First-principles data

MgTlH3 [Pm-3m, #221] by TASK => mean electron mass 0.26 electron masses
orthorhombic lanthanum dititanate [Cmc21, #36] by DFT (PBE) => mean electron mass 1.97 electron masses
Mg3ZnSe4 [Cmmm, #65] by LDA+U => mean electron mass 0.27 electron masses
CdZn3O4 [Cm, #8], P = 12 GPa by DFT (PBE) => mean electron mass 0.09 electron masses
MgCd2ZnO4 [P3m1, #156] by DFT-LDA => mean electron mass 0.10 electron masses
Si2GeO6 [C2], +1.6% biaxial strain in the (001) plane by r2SCAN meta-GGA => mean electron mass 0.53 electron masses
Cd2SSe, sheet by DFT (PBEsol) (remark: doubtful: the gap is so narrow that the bands may be inverted) => mean electron mass 0.44 electron masses
Cu4ICl3 [P-43m, #215], -3% biaxial strain in (111), no Poisson relaxation by DFT (PBEsol) => mean electron mass 0.24 electron masses
Cs2HgS2 [Pbam, #55] by DFT (PBEsol) => mean electron mass 0.54 electron masses
Ba2SrTi3O9 [Cmmm, #65], +2% (001) biaxial strain by vdW-DF-C09 => mean electron mass 0.58 electron masses
YSc2InN4 [I-4m2, #119] by DFT (PBEsol) => mean electron mass 0.27 electron masses
pyrophanite (MnTiO3) [R-3] by DFT (PBEsol) (remark: doubtful) => mean electron mass 2.27 electron masses
Al5P4As [I-4, #82], -1% (001) biaxial strain by r2SCAN meta-GGA => mean electron mass 0.32 electron masses
CdInAlO4 [R3m, #160], +1.6% (11-20) biaxial strain by r2SCAN meta-GGA => mean electron mass 0.25 electron masses
Y2ScAlO6 [P4/mmm, #123], constrained to the La2ScAlO6 lattice by r2SCAN meta-GGA => mean electron mass 0.54 electron masses
HgMg3S3Te [Cm] by PBE+D3 => mean electron mass 0.17 electron masses